Calculated properties

Compound & Symmetry & Case & Functional & Defect formation energy [eV] \\
\hline
Zr$_{3}$TiN$_{4}$ & Pm$\bar{3}$m, cubic & neutral Zr vacancy ($\mathrm{V_{Zr}}$), 32-atom host supercell, chemical potentials taken from the elemental phases & DFT-PBE & 3.38 \\
vulcanite CuTe & Pmmn & neutral Cu vacancy, 32-atom cell, Te-rich & r2SCAN+D3(BJ) & 0.24 \\